Computed values

fcc Cu Σ5(001) twist GB with Ta solute, boundary loaded with 1.56 solute atoms per nm²
functional: PBEsol
remark: the same calculation in r2SCAN missed its lab check
segregation energy at the most stable site, relative to the most stable site in bulk Cu (negative = bound): -0.49 eV